{"compound": "orthorhombic BaCoUS₃", "space_group": "No. 63", "method": "r²SCAN", "energy of formation [eV/atom]": -1.70}
{"compound": "tetragonal PdAgZn₂", "space_group": "No. 123", "method": "r²SCAN", "energy of formation [eV/atom]": -0.30}
{"compound": "tetragonal WMnIr₆", "space_group": "No. 123", "method": "r²SCAN", "energy of formation [eV/atom]": -0.34}
{"compound": "La2Fe2O3S2", "space_group": "I4/mmm", "method": "r²SCAN", "energy of formation [eV/atom]": -2.34}
{"compound": "orthorhombic Pt₂Zn", "space_group": "No. 62", "method": "r²SCAN", "energy of formation [eV/atom]": -0.45}
{"compound": "rhombohedral CaBi₂ScO₆", "space_group": "No. 146", "method": "r²SCAN", "energy of formation [eV/atom]": -2.21}
{"compound": "orthorhombic LaIn₆Bi", "space_group": "No. 65", "method": "r²SCAN", "energy of formation [eV/atom]": -0.22}
{"compound": "cubic Ce₆Pd₁₃Cd₄", "space_group": "No. 229", "method": "r²SCAN", "energy of formation [eV/atom]": -0.74}